First-principles data

r2SCAN predicts that Cr diffusion along the coincidence interface of Cu(111) with β-Si3N4(0001) (matched at 9:1 surface cells, rotated by 0°, Si3N4 strained by -0.3% and -0.3%) (remark: this method missed its lab check; an idealized interface) has a migration energy of the substitutional chromium–copper vacancy complex along [1̄01] of 1.07 eV, a migration energy of the substitutional chromium–copper vacancy complex along [12̄1] of 1.07 eV, a chromium interstitial or interstitialcy migration barrier in the [1̄01] direction of 1.74 eV and a chromium interstitial or interstitialcy migration barrier in the [12̄1] direction of 1.74 eV.